Simulation summary

[r²SCAN+rVV10] Hf(MeCp)2Me(OMe) adsorbed on bare Co(0001), coverage 0.68 per nm², intact (remark: at best metastable, as a reacted form is lower in r2SCAN+rVV10): energy cost of deforming the surface to its adsorbed geometry = 0.04 eV, distortion energy of the adsorbate, E_dist,ads = 1.35 eV, interaction energy of the strained adsorbate and surface in the distortion/interaction analysis = -3.00 eV, nonlocal correlation contribution to the adsorption energy (dispersion) = -0.90 eV
[PBEsol ΔSCF on r²SCAN+rVV10 geometries] clean Si(100)-p(2×2) surface with asymmetric dimers, Si atom (bonded to 3 H and N) of intact adsorbed SiH3(NiPr2), coverage 0.85 per nm² (remark: its lab check passed, but had no case like this; at best metastable, as a reacted form is lower): silicon 2p3/2 ionisation energy referred to the adsorbate-free surface's vacuum level after calibration against a single measured line = 106.25 eV, Si 2p3/2 CLS relative to the substrate component = 1.91 eV
[optB88-vdW//rev-vdW-DF2] W(C₂H₄)F₅ on W(110) (remark: the same calculation in rev-vdW-DF2 missed its lab check; a bond is so stretched that an adsorbate may be little more than its pieces): formation energy w.r.t. W(s) + CH₄(g) + HF(g) + H₂(g) = -3.38 eV
[r²SCAN with half a core hole] amorphous In-Ga-Zn oxide (In:Ga:Zn = 1:1:4), O atom (neighbours Zn at 1.84 Å (which has 4 O), Zn at 1.97 Å (4 O), In at 2.05 Å (5 O)), defect-free, quenched sample 3, 1 eV broadening, energy scale calibrated to ZnO's measured peak (remark: not checked against measurements; a learned potential made the glass): X-ray absorption cross-section σ at O K-edge peak 1 of 3 = 0.86 Mb, O K-edge XAS peak cross-section (peak 2 of 3) = 0.81 Mb, photoabsorption cross-section σ at the 3rd of 3 O K-edge peaks = 0.47 Mb
[r²SCAN] anatase (TiO₂), H in an interstitial position (Hᵢ), in its lowest form at each charge (remark: not checked against measurements): lowest principal value of the elastic dipole tensor for q = +1, EF = E_VBM (positive = expansive) = 2.2 eV, median eigenvalue of Pij for q = +1 and EF = Ev (positive = lattice expansion) = 3.5 eV, largest elastic dipole eigenvalue at charge +1, Fermi energy at the valence-band maximum (positive if the lattice expands) = 4.7 eV
[DD-r²SCAN] wurtzite AlN (P6₃mc, hexagonal), vacancy on the Al sublattice neighboring Be incorporated on the Al sublattice (VAl–BeAl), net spin 2 μB at charge +2 and 1 μB at charge +1 (remark: the same atoms are lower as another defect; such barriers missed their lab check, and real ones can be far lower): hole capture barrier Eb (classical, CCD, initial charge state q = +1) = 0.11 eV, Marcus activation energy for hole capture by the defect in charge state +1 = 0.11 eV
[r²SCAN+rVV10] anatase TiO₂ supercell of 8 formula units with 1 Y and 1 Ta substituting for Ti, lowest arrangement found, stress-free, space group P1, the ideal anatase cell's axes a ≤ b (remark: not checked against measurements; the cell is polar, so this may be a frozen ferroelectric's response; includes local shifts around the defects): ionic polarisation (point-charge model, formal valences) = 5.1 μC cm⁻²
[LDA] charge-compensated Eu-doped tetragonal Hf₀.₅Zr₀.₅O₂ (P42/nmc) with Eu on 6.25% of cation sites and vacancies on 1.56% of O sites, stress-free, one quasi-random Hf15Zr15Eu2O63 cell (remark: the same calculation in r2SCAN+rVV10 missed its lab check): ⟨ε^S⟩, static relative permittivity = 59.0, smallest principal value of εr^S (static) = 26.2, middle principal static relative permittivity at fixed strain = 56.3, largest principal static relative permittivity ε^S = 94.5
[DD-RSH-CAM] beta-MoSi2 (P6222), Cl on Si's site (remark: this charge state isn't settled): Cl–Mo nearest-neighbour bond length for charge -1 = 2.43 angstrom, off-center displacement of Cl (charge state -1) = 0.32 angstrom, Cl–Mo nearest-neighbour bond length for charge -3 = 2.36 angstrom, off-center displacement of Cl (charge state -3) = 0.33 angstrom
[r²SCAN] Ge (Fd-3m), under a constant hydrostatic pressure of 4 GPa, in tension along [100], other stresses relaxed, stress and strain counted from the hydrostatic state: ε_trans along [010] at ε_axial = +1% = -0.3 %, ε_trans along [010] at ε_axial = +2.5% = -0.7 %, ε_trans along [010] at ε_axial = +5% = -1.3 %, ε_trans along [010] at ε_axial = +7.5% = -1.9 %, ε_trans along [010] at ε_axial = +10% = -2.4 %, ε_trans along [010] at ε_axial = +12.5% = -2.8 %
[PBEsol + Landauer transport] hcp Ru(0001) / C11b MoSi2(110) junction, listed from the bottom up, matched at 3:1 surface cells, strained by up to 1.9%, close-packed rows parallel (remark: the same calculation in r2SCAN missed its lab check on sharp joins of pure metals; an idealized interface; sensitive to the cell, as the crystal has few channels): resistance–area product (RA) = 15.3 fΩ m², electron reflection coefficient R (mean), bottom Ru side incidence = 97.0 %, ⟨R⟩ from the top MoSi₂ side = 58.7 %, conductance per area from the Landauer formula = 0.05104 ×10¹⁵ S/m²
[ωB97X-D3(BJ)] gaseous CoO(OH)2⁻, quintet, anion of: dihydroxooxocobalt: zero-point energy = 0.764 eV, harmonic wavenumber of the lowest-frequency vibration = 150 cm⁻¹, maximum harmonic wavenumber ν̃_max = 3903 cm⁻¹
[transition-state theory on HSE06-D3(BJ)//r²SCAN+rVV10] clean GaN(10-10), reaction In (adatom) + Ga (top layer) → In (top layer) + Ga (adatom) (an adatom's exchange into the top layer), 1.32 nm² cell (remark: not checked against measurements): decadic logarithm of the kinetic constant for passing over the barrier, k in s⁻¹, at 700 °C = 1.7, decadic logarithm of the kinetic constant for passing over the barrier, k in s⁻¹, at 900 °C = 3.6, decadic logarithm of the kinetic constant for passing over the barrier, k in s⁻¹, at 1100 °C = 4.9
[HSE06 on r²SCAN geometries] amorphous multicomponent oxide with In, Ga and Zn cations in a mole ratio of 4:2:3, Zn atom (bonded to 4 O; 3.23 Å from the defect) at an O vacancy holding one H (charge +1; as H on metal; the missing O was bonded to 2 In and 2 Ga; nearest metals Ga at 1.8 Å, Ga at 2.1 Å, In at 2.5 Å, In at 2.5 Å and Zn at 3.2 Å) (remark: such values missed their lab check; a learned potential made the glass; the sign means little, as η is near 1): C_Q(⁶⁷Zn) = -33.1 MHz
[r²SCAN] a-In-Zn-O (cation ratio In:Zn = 5:1), O atom (bonded to 4 In; 3.98 Å from the defect) at an O vacancy (charge +2; the missing O was bonded to 1 In and 2 Zn; nearest metals In at 2.4 Å, Zn at 2.4 Å, Zn at 2.7 Å, In at 3.6 Å and In at 3.7 Å) (remark: not checked against measurements; a learned potential made the glass; without the cell's charged background, about 0.2 eV higher per unit of positive charge; with the core hole its sign may differ): O 1s binding energy shift in the initial-state approximation, relative to the O mean in the pristine film = 0.05 eV, defect-induced initial-state shift in the O 1s binding energy of the same atom = 0.10 eV
[GGA-PBEsol] charge-compensated Mn-doped tetragonal ZrO₂ (P42/nmc) with Mn on 9.38% of cation sites and vacancies on 4.69% of O sites, stress-free, one quasi-random Zr29Mn3O61 cell (remark: not checked against measurements; an electronic state is unsure): smallest pseudocubic lattice constant = 5.068 angstrom, middle pseudocubic lattice parameter = 5.071 angstrom, largest pseudocubic lattice parameter = 5.128 angstrom
[r²SCAN+rVV10] hydrogenated amorphous silicon carbonitride (SiCN:H) with 21% H (modelled as Si46N32C26H28), reaction Si-C + HF → Si-F + H-C of one molecule with one Si-C bond, lowest found in a search over such bonds (remark: barely checked against measurements; the glass is a bond-switching model; this glass's gap and easiest reactions may be those of defects; probably about 0.2 eV too low, to judge by coupled cluster on molecules): transition state energy ETS (referenced to the free gas and pristine glass) = 0.16 eV
[GGA-PBEsol] polar Pca2₁ phase of HfO₂ with 6.25 cat.% Al and compensating vacancies on 1.56% of O sites, clamped to the polar phase's (111) plane at 0% biaxial strain, in its own lowest orientation, one quasi-random Hf30Al2O63 cell (remark: not checked against measurements): relative energy with respect to the ferroelectric Pca2_1 film = 0.0 meV per formula unit
[LAK on r²SCAN geometries] amorphous multicomponent oxide with In, Ga and Zn cations in a mole ratio of 2:1:2, In atom (bonded to 5 O; 3.99 Å from the defect) at an O vacancy (charge +2; the missing O was bonded to 3 In; nearest metals In at 2.2 Å, In at 2.9 Å, In at 3.0 Å, Zn at 3.1 Å and Ga at 3.6 Å) (remark: such values missed their lab check, which had only other elements; a learned potential made the glass): ¹¹⁵In C_Q = -329 MHz
[r²SCAN] amorphous multicomponent oxide with In, Ga and Zn cations in a mole ratio of 2:3:1, In atom (bonded to 6 O; to 5 O without the defect; 2.89 Å from the defect) at interstitial H (charge -1; as a hydroxyl; nearest metals Ga at 2.5 Å, Ga at 2.6 Å, Ga at 2.6 Å, In at 2.9 Å and In at 2.9 Å) (remark: such values missed their lab check, which had only other elements; a learned potential made the glass; it may ionize in a larger cell; metals trap two of the electrons, and in HSE06 such forms are almost never as stable as charge +1): ¹¹⁵In C_Q = 123 MHz, asymmetry parameter of the nuclear quadrupole interaction = 0.64
[DD-RSH-CAM] ScAl7N8 (Cm), Hf on Sc's site, an ordered alloy (remark: a lower state may be missing; this method missed its lab check on levels): ZPL position for hole capture by a center of charge 0 = 5.45 eV, lattice reorganization energy λ (h⁺ capture, initial q = 0) = 1.19 eV, mean phonon energy Eph for capture of a hole by the 0 charge state = 73 meV, lower limit on the Huang–Rhys factor for hole capture by a center of charge 0 = 16.2, classical barrier for nonradiative hole capture in charge state 0 = 3.82 eV, emission peak energy for radiative hole capture in charge state 0 = 4.26 eV
[PBE0-D3(BJ)] gas-phase reaction ZnMe(NHEt) → ZnMe(NH2) + C2H4 (remark: not checked against measurements): Δ‡H at 298 K (one step) = 252.0 kJ mol⁻¹, ΔS‡ (298 K, 1 bar), one step = -1 J/(mol K)
[r²SCAN ΔSCF] amorphous InGaZnO4 (cooled at 270 K/ps), O atom (neighbours Ga at 1.79 Å (which has 4 O), Zn at 1.93 Å (4 O), Zn at 1.99 Å (4 O); 2.6 Å from the defect) at interstitial H (charge -1; as H on metal; nearest metals Ga at 1.6 Å, Ga at 2.0 Å, In at 2.6 Å, Zn at 3.5 Å and Zn at 3.5 Å) (remark: not checked against measurements; a learned potential made the glass; usually not the lowest form at this charge; without the cell's charged background, about 0.2 eV higher per unit of positive charge): O 1s core-level binding energy shift relative to the O average in the defect-free film = -0.60 eV
[PBEsol on r²SCAN+rVV10 geometries] a (100) superlattice of rutile TiO2 and SnO2, 2 and 1 cation planes in turn, stress-free, space group Pnn2, the ideal rutile cell's axes (remark: not checked against measurements; the rutile cell can't hold a distortion that may lower it): mean Ti Born charge Z* parallel to a = 5.25 e, mean Born charge of titanium in the b direction = 5.69 e, average c-axis Born charge of titanium = 7.36 e, mean Sn Born charge Z* parallel to a = 5.52 e, mean Born charge of tin in the b direction = 4.98 e, average c-axis Born charge of tin = 4.35 e
[harmonic transition-state theory on r²SCAN+rVV10//rev-vdW-DF2] reaction Al(CH3CH(CH2)CH3)2(Cp)* → Al(CH3CH(CH2)CH3)2* + (Cp)* on Al-terminated RuAl(100) (remark: the same calculation in rev-vdW-DF2 missed its lab check on barriers; no saddle, and the path may rise further): log10 k_fwd (s⁻¹) at 200 °C = 10.5, log10 k_fwd (s⁻¹) at 300 °C = 10.8, log10 k_fwd (s⁻¹) at 400 °C = 11.0, log10 of the reverse rate constant in s⁻¹ at 300 °C, per site at unit coverages = 9.6, base-10 logarithm of the reactive sticking coefficient at 300 °C = 0.0
[DD-PBE0 on HSE06 geometries] cubic GaP, O incorporated on the P sublattice (OP), charge 0, spin 1/2, about C3v symmetry, nucleus: P with 4 Ga at 2.36 Å, 5.95 Å from the atom with the most spin, mean of 3 alike: spin density integrated over the atom's Voronoi cell = 0.017 electrons
[scalar-relativistic r²SCAN] isolated neutral Mn–Ta atom pair, lowest electronic state found: energy of the next electron configuration found above the lowest at 0.8 Å separation = 0.71 eV, energy of the next electron configuration found above the lowest at 0.9 Å separation = 0.92 eV, energy of the next electron configuration found above the lowest at 1 Å separation = 0.91 eV, energy of the next electron configuration found above the lowest at 1.1 Å separation = 0.83 eV, energy of the next electron configuration found above the lowest at 1.2 Å separation = 0.79 eV, energy of the next electron configuration found above the lowest at 1.3 Å separation = 0.83 eV
[r²SCAN+rVV10] Ir(111) (clean surface), C atom (in C4O4W; bonded to O and W; one of 4 alike) of the adsorbed product of the step W(CO)5* → W(CO)4* + CO* (earlier: W(CO)6 dissociates at its bond to CO), coverage 0.98 per nm² (remark: the product may have lower forms): C-O bond distance = 1.15 angstrom, C-W bond distance = 2.01 angstrom, perpendicular height above the outermost heavy atom of the adsorbate-free substrate = 3.8 angstrom
[GGA-PBEsol] rutile TiO₂ with 2 Ti replaced by Y and 1 oxygen vacancy in a supercell of 8 formula units, lowest arrangement found, (101) film clamped to the lattice of IrO2, space group P1, the ideal rutile cell's axes (remark: not checked against measurements; the rutile cell is partly reconstructed): lattice parameter along the a axis = 4.663 angstrom, lattice parameter b = 4.481 angstrom, c = 3.211 angstrom, unit-cell volume per formula unit (V/Z) = 33.19 Å³, maximum lattice angle deviation from 90° = 7.4 deg
[RPBE] Mn on the Sc sublattice at the Σ5 (310)[001] symmetric tilt GB of Cu3Au-type Al₃Sc, one solute atom per 1.06 nm² (remark: not checked against measurements): solute-induced change in the work of separation per solute atom in the Rice-Wang model, solute staying where cleavage leaves it (negative = embrittling) = 0.19 eV
[HSE06 ΔSCF on r²SCAN+rVV10 geometries] a-HfO₂ functionalized with OH at 6.7 groups/nm², surface Hf atom (bonded to 6 O, and to 2 O of the adsorbate; 3.1 Å below the adsorbate-free surface's top heavy atom) beside reacted tBuCOOH (split into C5H9O2 (on Hf) and H (on O)), coverage 0.84 per nm² (remark: its lab check passed, but had no case like this; one small patch, and a learned potential made the glass; its calibration, in a metal, may not carry over; other products may be lower; less sure for a transition metal in a compound): hafnium 4f7/2 ionisation energy referred to the adsorbate-free surface's vacuum level after calibration against a single measured line = 20.93 eV
[rev-vdW-DF2//r²SCAN+rVV10] periodic bulk crystal of MgF₂ (P42/mnm), etch reaction MgF2(s) + 2 HCOOH(g) → Mg(HCOO)2(g) + 2 HF(g) (remark: only r2SCAN+rVV10 has a lab check's verdict): overall reaction energy per removed atom = 3.10 eV